{"formula": "monoclinic ZnAs2", "xc": "r²SCAN-L", "formation energy from the elements [eV/atom]": -0.19, "measured": "formation enthalpy -7.6 kcal/mol, or -0.11 eV/atom (298 K)"}
{"formula": "wolframite-type MnMoO4", "sg": "P2/c", "xc": "r2SCAN", "cohesive energy [eV/atom]": 5.53}
{"formula": "scheelite WCaO4", "case": "at the r²SCAN equilibrium geometry", "xc": "HSE06", "computed smallest valence-to-conduction band separation at the same k-point [eV]": 5.70}
{"formula": "zinc-blende AlP", "sg": "F-43m", "xc": "r²SCAN, Reuss's bound at 300 K", "incompressibility [GPa]": 89, "measured": "bulk modulus 95 GPa"}